Computed values

formula & symmetry & case & theory & remark & result \\
\hline
SnPb3Ge2Si2 & No. 5 & - & PBEsol & - & formation energy 0.26 eV/atom \\
CdSiP2 & I-42d & - & PBEsol & doubtful & static dielectric constant 13.4 \\
KBaLaWO6 & No. 216 & - & r2SCAN & - & lattice constant a 8.596 Å; density 6.224 g/cm³; mean distance to the nearest neighbour 2.198 Å \\
Mo3WO12 & Cm & at 6 GPa & r2SCAN & - & lowest optical phonon at the zone centre (negative if imaginary) -115.2 cm⁻¹; mean electronic relative permittivity 5.391; long-wavelength refractive index (mean over directions) 2.322 \\
InAl2NAs2 & Imm2 & -2.25% biaxial strain in the (100) plane, other dimensions held & BLYP & - & energy relative to the unstrained cell 12.37 meV/atom; mean in-plane stress, positive in tension -4.371 GPa \\
CsI2 & C2/m & +6.75% shear strain between [010] and [100] & PBEsol & - & static dielectric constant 10.9 \\
Ga4TeS3 & No. 156 & (0001) in-plane biaxial strain of -1.5% & r2SCAN+D3(BJ) & - & volume 23.1 Å³/atom \\
TiPd & P4/nmm & - & AM05 & doubtful & mean Fermi velocity 2.236 10⁵ m/s \\